Calculated properties

Compound	Symmetry	System	Functional	Surface formation energy of the most favourable termination of the easiest face at the N-rich extreme [J/m2]	Electron work function for the energetically most favorable surface orientation and termination in the nitrogen-rich limit [eV]
Al4Mo5ReN12	Amm2	rich: N	PBEsol	1.51	4.76